Au2Nb (space group P6/mmm, No. 191), Ni(Au) defect, 1 in 18
functional: PET-OMat-S (machine-learned potential)
substitution energy: -0.09 eV

ilmenite-type SnCaO3, Co(Ca) defect, 1 in 8
functional: optB88-vdW
remark: doubtful: it includes the strain energy of another functional's geometry
substitution energy: 6.01 eV

NiPtRh2 (space group P4/mmm, No. 123), Ir(Pt) defect, 1 in 8
functional: DFT (r2SCAN)
remark: doubtful
substitution energy: 0.17 eV

Al4Ga3ZnLa2 (space group P-4m2, No. 115), Si(Ga) defect (5-fold site), 1 in 12
functional: DFT (PBEsol)
substitution energy: 0.30 eV